cubic Cs2AgYCl6 (#225)
functional: r²SCAN+rVV10
distance to the next valence band: 0.00 eV